Simulation summary

Within PBEsol, TiMnGa2 (Cmmm) is found to have a net magnetization of 0.5 μB per atom.
Within PBEsol, trigonal ZnCdMgO₃ (P3m1, no. 156) (under biaxial strain of +1% in the (0001) plane) is found to have a volume per atom of 13 Å3/atom.
hexagonal GaTi₂ (P6₃/mmc, no. 194) was studied in PET-OMat-S (machine-learned potential), where its lowest ω_opt(Γ) (< 0 if imaginary) equals 96.91 1/cm.
tetragonal BiIn₂F (P4/nmm, no. 129) (under biaxial strain of -1.6% in the (001) plane) was studied in r2SCAN+rVV10, where its DOS within ~0.2 eV of EF equals 0.241 states/eV per atom.
half-Heusler SnPtTi (under biaxial strain of +1.5% in the (001) plane) was studied in PBEsol, where its E(ε) − E(0) equals 5.373 meV atom⁻¹ and its half-trace of the in-plane stress tensor (compression negative) equals 3.029 GPa.
cubic CeN (cerium nitride) (Fm-3m, no. 225) was studied in PBE, where its DOS within ~0.2 eV of EF equals 1.201 states/eV per atom and its avg. Fermi velocity vF equals 2.361 10⁵ m/s.
monoclinic In₅BN₃P₃ (Cm, no. 8) was studied in MACE-MPA-0 (machine-learned potential), where its volume per atom equals 18 Å3/atom.
Within PBE, hexagonal Fe₄MnNb (P-6m2, no. 187) (under biaxial strain of +3% in the (0001) plane) is found to have a strain along the (0001) plane normal of -1.571 %.